Calculated properties

Mo₁₅SiSb₁₁ (space group Cm) was studied in r2SCAN, where its a equals 14.26 Å, its unit cell dimension b equals 10.25 Å and its c-axis length equals 10.07 Å.
CaSb₂ (calcium diantimonide) (space group Fddd) was studied in PBEsol, where its a equals 6.262 Å, its unit cell dimension b equals 6.264 Å and its c-axis length equals 33.17 Å.
Within r2SCAN, HfNb2MoB4 (space group C2/m) is found to have an a of 5.647 Å, a unit cell dimension b of 3.262 Å, a c-axis length of 10.83 Å, a mass density of 8.512 g/cm^3, an average nearest-neighbor distance of 2.289 Å and an average distance d_avg from Hf to the 6 nearest atoms of 2.376 Å.
Within r2SCAN, VPd₃ (space group P6₃/mmc) is found to have an a of 5.473 Å and a c-axis length of 4.458 Å.
Within r2SCAN+D3(BJ), Hf₃S₂Se₃Te (space group Cm) is found to have an a of 14.09 Å, a unit cell dimension b of 3.749 Å and a c-axis length of 9.141 Å.
Ti₂W₃C₂N₃ (space group P3m1) was studied in r2SCAN, where its a equals 2.901 Å and its c-axis length equals 14.04 Å.
Within r2SCAN, ZrCu₃ (space group C2/m) is found to have an a of 8.528 Å, a unit cell dimension b of 4.923 Å and a c-axis length of 8.602 Å.
A (10-10) film of Sc6Zr2Ag (about 15 Å thick (on the ordered crystal's own axes)) was studied in PBEsol, where its a equals 3.267 Å, its unit cell dimension b equals 8.408 Å, its average nearest-neighbor distance equals 2.927 Å and its thickness between the outermost atoms equals 12.74 Å.
Within r2SCAN, CuAl₈ (space group I4/mmm) is found to have an a of 8.389 Å, a c-axis length of 3.929 Å, a mass density of 3.355 g/cm^3, an average nearest-neighbor distance of 2.746 Å and a minimum distance between any two atoms of 2.728 Å.
SrRh₂B₂N (space group I4/mmm) was studied in r2SCAN, where its a equals 3.852 Å and its c-axis length equals 10.15 Å.
Within HSE06, P substituting for O (site 2 of 2) in SrZrO3 (space group Pnma) (4.17% P) is found to have an a of 5.939 Å, a unit cell dimension b of 8.139 Å, a c-axis length of 5.901 Å, an average bond length at the dopant site (2 nearest neighbors) of 2.468 Å and an atomic volume change ΔΩ/Ω0 of 3.387 %.
Within PBEsol, Pb₆SnSe₄Te₃ (space group Cm) is found to have an a of 7.616 Å, a unit cell dimension b of 4.403 Å and a c-axis length of 25.30 Å.
Within PBEsol, AgIn2Sn2 (space group I4mm) is found to have an a of 3.249 Å, a c-axis length of 22.59 Å, a mass density of 8.004 g/cm^3, an average nearest-neighbor distance of 3.100 Å and a minimum distance between any two atoms of 2.991 Å.
Li substituting for Ag in PtAgCu8Al2 (space group P1) (1 in 4) was studied in r2SCAN, where its a equals 3.647 Å, its unit cell dimension b equals 3.741 Å, its c-axis length equals 11.36 Å, its average bond length at the dopant site (12 nearest neighbors) equals 2.625 Å and its atomic volume change ΔΩ/Ω0 equals -0.773 %.
Within PBEsol, a nitrogen-on-oxygen substitution (N_O) in double perovskite Ba₂MgUO₆ (substitution level 1/18) is found to have an a of 8.343 Å, an average bond length at the dopant site (2 nearest neighbors) of 2.101 Å and an atomic volume change ΔΩ/Ω0 of 0.138 %.
Within r2SCAN+D3(BJ), ordered SnS₁.₅Te₀.₅ (space group P1) is found to have an a of 3.754 Å, a unit cell dimension b of 6.534 Å and a c-axis length of 13.08 Å.